Calculated properties

Calculations on Cs2Al2P2S (C2/m) with hybrid DFT (HSE06) (remark: without LO-TO splitting) yield an ω_max(Γ) of 438 cm⁻¹.
With DFT-PBEsol, we obtain for In3Ir2Ti3 (P-62m, hexagonal) (remark: without LO-TO splitting) an ω_max(Γ) of 271 cm⁻¹.
With optB88-vdW, we obtain for PtS2Cl6 (P-1) (at 8 GPa) (remark: without LO-TO splitting) an ω_max(Γ) of 467 cm⁻¹.
Calculations on GaInSSe (P63mc, hexagonal) (+2.25% shear strain between [1-100] and [0001]) with HSE06+D3 (remark: without LO-TO splitting) yield an ω_max(Γ) of 317 cm⁻¹.
Calculations on ZnMgCd4Se5Te (Cm, monoclinic) (-3% biaxial strain in the (001) plane, other dimensions held) with PET-OMat-S (machine-learned potential) (remark: without LO-TO splitting) yield an ω_max(Γ) of 310 cm⁻¹.
Calculations on InLa2MgN (P4/mmm, tetragonal) with DFT-PBEsol (remark: without LO-TO splitting) yield an ω_max(Γ) of 333 cm⁻¹.
Calculations on WVC (P31m, trigonal) with PET-OMAD-S (machine-learned potential) (remark: without LO-TO splitting) yield an ω_max(Γ) of 720 cm⁻¹.
Calculations on CuAuCa2 (P4/mmm, tetragonal) with MACE-MPA-0 (machine-learned potential) (remark: without LO-TO splitting) yield an ω_max(Γ) of 173 cm⁻¹.
With hybrid DFT (HSE06), we obtain for Ga3In2P2As3 (Imm2, orthorhombic) (remark: without LO-TO splitting) an ω_max(Γ) of 354 cm⁻¹.
With DFT (r2SCAN), we obtain for Sr2LuBiO6 (C2/m) (remark: without LO-TO splitting) an ω_max(Γ) of 682 cm⁻¹.
With DFT-PBEsol, we obtain for PdPt2Al3 (P4/mmm) (remark: without LO-TO splitting) an ω_max(Γ) of 331 cm⁻¹.
With MACE-MPA-0+D3(BJ) (machine-learned potential), we obtain for MgSnO3 (P21/m) (-1.5% biaxial strain in the (001) plane) (remark: without LO-TO splitting) an ω_max(Γ) of 722 cm⁻¹.